Simulation summary

In$_2$Ga$_3$AlP$_6$ (indium gallium aluminum phosphide) (#25) by r2SCAN -> formation energy per atom -0.49 eV per atom
Ba-Ca-La-Ir compound BaCaLa$_2$Ir (#123) by optB88-vdW -> formation energy per atom -0.33 eV per atom
ZrTi3Ge2 (I4mm) by PBEsol -> formation energy per atom -0.72 eV per atom
Na$_6$OPo$_2$ (#164) by PBEsol -> formation energy per atom -0.91 eV per atom
CaGaN (calcium gallium nitride) (#131) by r2SCAN -> formation energy per atom -0.47 eV per atom
W3MoC4 (Cmm2) by PBEsol -> formation energy per atom -0.24 eV per atom
Mg-Zn compound Mg$_7$Zn (#187) by BEEF-vdW -> formation energy per atom -0.01 eV per atom
AgHg$_2$GaS$_4$ (silver mercury gallium sulfide) (#121) by BLYP -> formation energy per atom -0.45 eV per atom
Sr2AuCuAs2 (P-6m2) by BLYP -> formation energy per atom -0.91 eV per atom
Ga$_2$SbBi (#122) by PBEsol -> formation energy per atom -0.03 eV per atom
Hf3ZrC4 (Pm-3m) by vdW-DF-cx (remark: doubtful: it includes the strain energy of another functional's geometry) -> formation energy per atom -1.08 eV per atom
Hf$_2$NbCN (#160) by r2SCAN -> formation energy per atom -1.16 eV per atom
Pb$_4$HgS$_3$Se$_2$ (#160) by AM05 -> formation energy per atom -0.41 eV per atom
CaZnO2 (Cmcm) by SevenNet-l3i5+D3(BJ) (machine-learned potential) -> formation energy per atom -2.21 eV per atom
cubic perovskite CaNbO$_3$ by r2SCAN -> formation energy per atom -2.97 eV per atom
NiCuTe (F-43m) by RPA@r²SCAN -> formation energy per atom -0.12 eV per atom
Y-Rh-Pt-Zn compound YRhPtZn (#216) by SevenNet-0 (machine-learned potential) -> formation energy per atom -0.77 eV per atom
ScN (P-6m2) by r2SCAN -> formation energy per atom -1.66 eV per atom; vs experiment: ScN (Fm-3m): formation enthalpy = -313.8 kJ/mol (298.15 K)
Ba-Au-Sn compound BaAuSn (#194) by PET-MAD-S 1.6 (machine-learned potential) -> formation energy per atom -0.81 eV per atom
La-Cu compound La$_2$Cu (#58) by PBEsol -> formation energy per atom 0.14 eV per atom
Sc-Rh compound Sc$_5$Rh (#12) by PET-MAD-S 1.6 (machine-learned potential) -> formation energy per atom -0.35 eV per atom
Sr$_3$BeN$_2$O (#123) by TPSS (remark: doubtful: it includes the strain energy of another functional's geometry) -> formation energy per atom -1.40 eV per atom
Au-Ga compound AuGa (#141) by PBEsol -> formation energy per atom -0.09 eV per atom
Y$_3$ScC$_2$ (yttrium scandium carbide) (#166) by PBEsol -> formation energy per atom -0.36 eV per atom
WNbCN (#51) by LDA (remark: doubtful: it includes the strain energy of another functional's geometry) -> formation energy per atom -0.77 eV per atom
Cs2HgIBr3 (Immm) by r2SCAN -> formation energy per atom -1.46 eV per atom
Pt-Ni-Cu compound PtNi$_2$Cu$_3$ (#187) by AM05 (remark: doubtful: it includes the strain energy of another functional's geometry) -> formation energy per atom 0.03 eV per atom
HfSiC$_2$ (#160) by RPA@r²SCAN -> formation energy per atom -0.08 eV per atom
Ag$_3$TlTiS$_4$ (silver thallium titanium sulfide) (#215) by PBEsol -> formation energy per atom -0.57 eV per atom
Mg4TaNbN6 (C2) by HSE06 -> formation energy per atom -1.18 eV per atom
Sc-Ti-Ga compound Sc$_2$TiGa (#123) by SevenNet-l3i5 (machine-learned potential) -> formation energy per atom -0.24 eV per atom
Ca-Pt-Al compound CaPt$_3$Al$_2$ (#191) by optB88-vdW -> formation energy per atom -1.08 eV per atom